{"formula": "MgAl2O4 spinel", "sg": "Fd-3m", "case": "Co_Mg defect", "xc": "r2SCAN with HSE06 band edges", "remark": "a further charge may be stable; this method missed its lab check", "most positive stable charge state [e]": 2, "minimum stable charge state [e]": -1}
{"formula": "nickel atom replacing aluminum at the Σ3 [1-10](111) symmetric tilt grain boundary in RhAl of CsCl type", "case": "A = 0.61 nm² per solute", "xc": "r²SCAN", "remark": "not checked against measurements; the fracture surfaces are metastable", "free-surface minus interface segregation energy per solute atom (Rice-Wang, negative = embrittling), with the most stable site on either fracture surface [eV]": 0.25, "ΔW_sep (solute at its lowest-energy fracture-surface site) [J/m^2]": 0.07, "FS segregation energy of the solute from a substitutional site in bulk RhAl, minimum-energy site on either fracture surface (negative = bound) [eV]": -0.04}
{"formula": "H2O2 adsorbed on chlorinated rutile TiO2(110), with 2.6 terminal Cl and 2.6 bridging Cl per nm²", "case": "coverage 0.87 per nm², intact", "xc": "HSE06-D3//r2SCAN+rVV10", "remark": "not checked against measurements; depends on the slab's thickness; at best metastable, as a reacted form is lower in r2SCAN+rVV10", "electronic adsorption energy ΔE_ads, exothermic negative [eV]": -1.15}
{"formula": "the reaction MoCp(CO)2(NO)* + H* → Mo(CO)2(NO)* + CpH* on Mo(321)", "xc": "RPBE//rev-vdW-DF2", "remark": "only an estimate, as no saddle converged; further bonds break past the saddle", "reaction barrier referenced to the separately adsorbed reactants [eV]": 1.66}
{"formula": "pristine NiAl (110) facet", "case": "surface Ni atom (bonded to 6 Al and 4 Ni, and to Zn of the adsorbate; 0.2 Å below the adsorbate-free surface's top heavy atom; one of 2 alike) beside reacted ZnMe2 (split into CH3Zn (on Al and Ni) and CH3 (on Al and Ni)), 1.08 nm⁻² coverage", "xc": "PBEsol ΔSCF on r2SCAN+rVV10 geometries", "remark": "its lab check passed, but had no case like this; other products may be lower", "binding energy of the Ni 2p3/2 photoemission line (zero at the Fermi level, calibrated using one measured line) [eV]": 852.74, "EB(Ni 2p3/2) − EB(substrate Ni 2p3/2) [eV]": -0.13}
{"formula": "bare (0001)-oriented ruthenium surface", "case": "C atom (bonded to 3 C and Ru; one of 2 alike) of intact adsorbed tricarbonyl(2,3-dimethylbutadiene)ruthenium, 0.99 nm⁻² coverage", "xc": "PBEsol ΔSCF on r2SCAN+rVV10 geometries", "remark": "its lab check passed, but had no case like this; at best metastable, as a reacted form is lower; a charge-transfer final state, so the main line may lie higher", "binding energy of the C 1s photoemission line (zero at the Fermi level, calibrated using one measured line) [eV]": 284.92}
{"formula": "gaseous Mo(O)Me", "case": "name: methyloxomolybdenum", "xc": "r2SCAN-D4//ωB97X-D3(BJ)", "remark": "not checked against measurements; a ground state's spin is unsure", "electron affinity E(optimized neutral) − E(optimized anion) [eV]": 0.87, "vertical detachment energy of the anion [eV]": 0.85}
{"formula": "amorphous HfO2 surface with an OH density of 6.7 nm⁻²", "case": "reaction Hf(NMe2)4 → HfC8H24N4(H)* (in which the surface's O-H bond parts, with what it took from the surface in brackets; Hf(NMe2)4 = tetrakis(dimethylamido)hafnium) at a full inhibitor layer of (diethylamino)trimethylsilane (bound by SiMe3(NEt2) + H* → SiC3H9* + C4H11N; 2.5 per nm²), 1.19 nm² supercell", "xc": "r2SCAN+rVV10", "remark": "one patch of a glass that a learned potential made", "net Bader charge of the reacting O atom at the TS [e]": -1.32, "net Bader charge of the reacting H atom at the TS [e]": 0.57, "net Bader charge of the reacting N atom at the TS [e]": -1.22}
{"formula": "gas-phase reaction In(OiPr) → In + OiPr", "xc": "a collision-limit estimate on r2SCAN-D4//PBE0-D3(BJ)", "remark": "not checked against measurements; spin-orbit coupling is treated only roughly", "log10 of the upper-bound first-order rate constant (s⁻¹) in the high-pressure limit at 200 °C": -20.3, "log10 of the upper-bound first-order rate constant (s⁻¹) in the high-pressure limit at 300 °C": -13.9, "log10 of the upper-bound first-order rate constant (s⁻¹) in the high-pressure limit at 400 °C": -9.4}
{"formula": "Mg substituting for Al paired with an N vacancy at the 180° domain wall on (10-10) in wurtzite AlN", "case": "inversion boundary IDB* with zigzag structure, defect charge state +2, located at (0.333, 0.667, 0) and (-0.333, 0.333, 0) of the paraelectric parent cell, periodic wall area 93 Å² per defect, wall moved without bending", "xc": "LDA on r2SCAN+rVV10 geometries", "remark": "not checked against measurements", "intrinsic domain-wall motion barrier (no defect) for the same wall area [eV]": 2.976}
{"formula": "N on O's site in amorphous Ga-Zn oxide (Ga:Zn = 1:5)", "case": "at an O site originally bonded to Ga at 1.80 Å, Ga at 1.82 Å, Zn at 1.96 Å", "xc": "DD-PBE0", "remark": "a learned potential made the glass; not checked against measurements, and a related check on crystals missed; a single hole may be bound too weakly; one site in one model; includes a lasting rearrangement of the glass", "(+1/0) level's depth below the conduction band minimum [eV]": 2.20, "(+1/0) level relative to the valence band maximum [eV]": 1.45}
{"formula": "reaction IrH(CO)3* + H* → Ir(CO)3* + H2* on the Ir(111) surface", "xc": "rev-vdW-DF2", "remark": "this method puts whole depositions too far uphill", "energy change of the surface reaction, each species adsorbed on its own [eV]": 0.81}
{"formula": "amorphous In-Ga-Zn oxide (In:Ga:Zn = 1:1:2)", "case": "O atom (neighbours Ga at 1.80 Å (which has 4 O), In at 2.12 Å (4 O), Zn at 2.17 Å (4 O), Zn at 2.32 Å (4 O); 2.92 Å from the defect) at an O vacancy (charge +1; the missing O was bonded to 1 In and 2 Zn; nearest metals Zn at 2.0 Å, Zn at 2.3 Å, In at 2.3 Å, Ga at 3.3 Å and Ga at 3.5 Å)", "xc": "HSE06 on r2SCAN geometries", "remark": "not checked against measurements; a learned potential made the glass; it may ionize in a larger cell; this form is never the stable one in HSE06", "contact hyperfine parameter for O-17 [MHz]": -61.2, "smallest-magnitude principal component of the oxygen-17 hyperfine interaction [MHz]": -51.2, "principal ¹⁷O HFCC (middle in magnitude) [MHz]": -51.3, "¹⁷O hyperfine tensor eigenvalue of greatest magnitude [MHz]": -81.1}
{"formula": "In2O3 in the amorphous state", "case": "O atom (neighbours In at 2.08 Å (which has 6 O), In at 2.15 Å (5 O), In at 2.16 Å (5 O), In at 2.26 Å (6 O)), defect-free, melt-quenched sample 1, broadened by 1 eV, energy scale aligned to the experimental peak of ZnO", "xc": "LAK with a full core hole on r2SCAN geometries", "remark": "not checked against measurements; a learned potential made the glass", "σ_peak (O K-edge absorption, 1st of 2 peaks) [Mb]": 0.95, "cross section at the 2nd of 2 maxima in the O K-edge NEXAFS [Mb]": 1.00}
{"formula": "4H-SiC", "case": "vacancy-mediated Sb diffusion on the Si sublattice, path: the lowest for long-range travel, charge -2", "xc": "GGA-PBEsol", "remark": "a rival form or path lies close; the supercell may bias an open shell's anisotropy; not checked against measurements", "∂Em/∂ε_biax in the (001) plane, tensile strain positive [meV/%]": 65, "minimum strain derivative of the migration barrier over orientations, uniaxial stress along [100] (tensile strain positive) [meV/%]": -49, "max. dE_m/dε over orientations (uniaxial stress ∥ [100], tensile ε > 0) [meV/%]": 176}
{"formula": "the gas-phase dissociative ionization e⁻ + IrOBr4 → IrOBr3 + Br⁺ + 2 e⁻", "xc": "r2SCAN-D4//ωB97X-D3(BJ)", "remark": "not checked against measurements", "reaction threshold energy from thermochemistry at 0 K [eV]": 13.07}
{"formula": "one Mg atom on free-standing monolayer 1H-WSe2 with one W vacancy", "case": "where it lands from above, in a periodic sheet of 80 atoms", "xc": "HSE06+rVV10 on r2SCAN+rVV10 geometries", "HOMO energy relative to the vacuum level on the atom's side [eV]": -5.40, "E_LUMO − E_vac (atom side) [eV]": -4.79}
{"formula": "gas-phase dissociative ionization e⁻ + Sn(OH)(acac) → Sn(acac) + OH⁺ + 2 e⁻", "case": "acac: acetylacetonato", "xc": "PBE0-D3(BJ)//ωB97X-D3(BJ)", "remark": "not checked against measurements", "reaction threshold energy from thermochemistry at 0 K [eV]": 16.88}
{"formula": "TiN(100) (clean surface)", "case": "reaction Hf(NMe2)4 → C8H23HfN4* + H* (by C-H scission, on the surface's metal atoms; Hf(NMe2)4 = tetrakis(dimethylamido)hafnium), 1.16 nm² supercell", "xc": "r2SCAN+rVV10", "remark": "not checked against measurements", "ΔEr for forming the adsorbed products from the non-interacting reactants [eV]": -2.97}
{"formula": "amorphous SiO2 at a free-OH density of 1.4 nm⁻²", "case": "ligand transfer O* + CCl4 → O-CCl3* + Cl*, which hands Cl to a top Si atom (originally bonded to 4 O), 1.45 nm² surface cell", "xc": "rev-vdW-DF2//r2SCAN+rVV10", "remark": "not checked against measurements; one patch of a glass that a learned potential made; the site is in a strained three-membered ring; the surface is metastable, as it has a lower form", "E_ads before reaction (negative = bound) [eV]": -0.48, "ΔE_rxn (separated reactants → product) [eV]": -1.40}
{"formula": "amorphous InGaZnO4 with a low mass density of 4.75 g cm⁻³", "case": "In atom (bonded to 5 O at 2.00 to 2.43 Å), non-defective cell, melt-quench realization 6", "xc": "r²SCAN", "remark": "such values missed their lab check, which had only other elements; a learned potential made the glass", "¹¹⁵In nuclear quadrupole coupling constant (C_Q) [MHz]": -343, "electric-field-gradient (EFG) asymmetry η": 0.60}
{"formula": "Zn at the Sn site of monolayer SnS in its puckered, phosphorene-type phase (free-standing)", "xc": "HSE", "remark": "a lower bound, as the guest's own compounds aren't counted; not checked against measurements", "E_form (neutral, Sn-rich, hcp Zn reservoir) [eV]": -0.37, "E_form (neutral, S-rich, hcp Zn reservoir) [eV]": -1.19}
{"formula": "diamond cubic Si", "sg": "Fd-3m", "case": "In on Si's site next to interstitial C, charge 0, spin 1/2, about Cs symmetry, nucleus: Si with 1 C at 1.80 Å, 3 Si at 2.33 to 2.48 Å and 1 In at 3.02 Å, 1.8 Å from the atom with the most spin", "xc": "DD-PBE0 on HSE06 geometries", "remark": "sensitive to the k-mesh", "spin density integrated over the atom's Voronoi cell [electrons]": 0.011}
{"formula": "fourth transition state in the aqueous cleavage of the Si-O bond of SiF3-OSi(OH)3 (a cluster model of SiO2) by water (helped by ethylenediamine)", "case": "3 further explicit waters, etchant at 1 mol/L, associative path; at this point: Si-O breaks and H transfer", "xc": "ωB97M-V/SMD//B3LYP-D4", "Si-O WBO (bond to leaving group)": 0.17, "IAO charge on the central Si atom [e]": 1.96, "IAO charge on the leaving O [e]": -0.90}